{"formula": "orthorhombic Co2Te", "sg": "Cmcm, orthorhombic", "xc": "DFT-LDA", "net magnetization [Bohr magnetons per atom]": 0.71}
{"formula": "monoclinic RuCo2Pt5Ni2", "sg": "P2/m, monoclinic", "xc": "DFT (PBEsol)", "calculated density [g/cc]": 16.52, "mean nearest-neighbour distance [Å]": 2.608, "lattice parameter a [Å]": 4.572, "lattice constant b [Å]": 2.671, "c-axis lattice parameter [Å]": 10.88, "interaxial angle β in the conventional cell [degrees]": 96.70}